Calculated properties

According to harmonic transition-state theory on rev-vdW-DF2, the reaction CCCHCHCC* → CCHCHCC* + C* on Ir(100) (remark: this method missed its lab check on barriers) has a log₁₀ of the forward rate constant kf (s⁻¹) at 200 °C of -1.4, a log₁₀ of the forward rate constant kf (s⁻¹) at 300 °C of 1.1, a log₁₀ of the forward rate constant kf (s⁻¹) at 400 °C of 2.9 and a log10 of the backward rate constant in site⁻¹ s⁻¹ at 300 °C and unit coverages of 0.7.
At the harmonic transition-state theory on r2SCAN+rVV10//rev-vdW-DF2 level, the elementary step CH3CH2OH* → CH3CH2O* + H* on (CH3)3CN-covered Mo(110) with 2.9 preadsorbed (CH3)3CN per nm² (1.75 nm² of surface per periodic cell) (remark: the same calculation in rev-vdW-DF2 missed its lab check on clean surfaces' barriers) shows a log₁₀ of the forward rate constant kf (s⁻¹) at 200 °C of 9.1, a log₁₀ of the forward rate constant kf (s⁻¹) at 300 °C of 9.6, a log₁₀ of the forward rate constant kf (s⁻¹) at 400 °C of 10.0 and a log10 of the backward rate constant in site⁻¹ s⁻¹ at 300 °C and unit coverages of -5.0.
According to harmonic transition-state theory on RPBE//rev-vdW-DF2, the reaction NHN* → N2* + H* on Rh(100) has a log₁₀ of the forward rate constant kf (s⁻¹) at 200 °C of 5.8, a log₁₀ of the forward rate constant kf (s⁻¹) at 300 °C of 7.2, a log₁₀ of the forward rate constant kf (s⁻¹) at 400 °C of 8.1 and a log10 of the backward rate constant in site⁻¹ s⁻¹ at 300 °C and unit coverages of 2.9.
At the harmonic transition-state theory on r2SCAN+rVV10//rev-vdW-DF2 level, the reaction AlI* → Al* + I* on Al-terminated NiAl(100) (remark: the same calculation in rev-vdW-DF2 missed its lab check on barriers) shows a log₁₀ of the forward rate constant kf (s⁻¹) at 200 °C of 9.4, a log₁₀ of the forward rate constant kf (s⁻¹) at 300 °C of 9.9, a log₁₀ of the forward rate constant kf (s⁻¹) at 400 °C of 10.3, a log10 of the backward rate constant in site⁻¹ s⁻¹ at 300 °C and unit coverages of 5.0 and a log10 of the reaction probability per gas-surface collision at 300 °C of 0.0.
At the harmonic transition-state theory on optB88-vdW//rev-vdW-DF2 level, the reaction CH3OH* → CH2OH* + H* on Ru(10-15) precovered with 8.9 O per nm² (1.35 nm² cell) (remark: the same calculation in rev-vdW-DF2 missed its lab check on clean surfaces' barriers; the layer rearranges into a higher form than its reference, and a lower one may exist; the search may have missed a lower arrangement of the layer) shows a log₁₀ of the forward rate constant kf (s⁻¹) at 200 °C of 2.8, a log₁₀ of the forward rate constant kf (s⁻¹) at 300 °C of 4.3, a log₁₀ of the forward rate constant kf (s⁻¹) at 400 °C of 5.4 and a log10 of the backward rate constant in site⁻¹ s⁻¹ at 300 °C and unit coverages of 9.8.
According to harmonic transition-state theory on RPBE//rev-vdW-DF2, the reaction Ru(Me-amd)2(CO)2* → Ru(CH3NC(CH3)NCH2)(Me-amd)(CO)2* + H* on Al-terminated RuAl(100) precovered with 22.3 Ru per nm² (1.61 nm² cell, Me-amd: N,N'-dimethylacetamidinate) (remark: an adsorbed state may be short-lived; the search may have missed a lower arrangement of the layer; may be too fast, as any rise to the separated fragments isn't counted) has a log₁₀ of the forward rate constant kf (s⁻¹) at 200 °C of 11.7, a log₁₀ of the forward rate constant kf (s⁻¹) at 300 °C of 12.0 and a log₁₀ of the forward rate constant kf (s⁻¹) at 400 °C of 12.3.